Simulation summary

When Fe₃PtCo₂ (Cmmm) is calculated with DFT (PBEsol), the calculated density is 11.34 g/cm³, the ⟨d_NN⟩ is 2.494 angstrom, the unit-cell parameter a is 3.645 angstrom, the unit-cell edge length b is 10.83 angstrom, the c-axis length is 3.565 angstrom and the average distance from the Co site to its 12 nearest neighbors is 2.539 angstrom.

When LaHf2Ga2 (I4/mmm) is calculated with r2SCAN meta-GGA, the calculated density is 9.044 g/cm³, the ⟨d_NN⟩ is 2.818 angstrom, the unit-cell parameter a is 4.358 angstrom, the c-axis length is 12.29 angstrom and the average distance from the Hf site to its 8 nearest neighbors is 2.952 angstrom.

When MgLi₂SiTe₄ (I-42m) is calculated with HSE06 hybrid DFT, the calculated density is 3.965 g/cm³, the ⟨d_NN⟩ is 2.610 angstrom, the unit-cell parameter a is 6.194 angstrom, the c-axis length is 12.59 angstrom and the average distance from the Li site to its 4 nearest neighbors is 2.726 angstrom.

When CdZn₃Se₃Te (Cm) is calculated with HSE06 hybrid DFT, the calculated density is 5.372 g/cm³, the ⟨d_NN⟩ is 2.535 angstrom, the unit-cell parameter a is 15.57 angstrom, the unit-cell edge length b is 4.163 angstrom, the c-axis length is 7.249 angstrom and the cell angle beta (conventional cell) is 117.7 °.